Task: estimate the r2SCAN meta-GGA result for CdBe3Te4 [I-42m].
Answer: atomic volume 25.4 Å^3/atom